r2SCAN gives Ti4RhAu3 (I4/mmm) a bulk modulus K of 170 GPa.
r2SCAN+rVV10 predicts that Ga₄NP₂As (Pm) has an E_f of -0.4 eV atom⁻¹.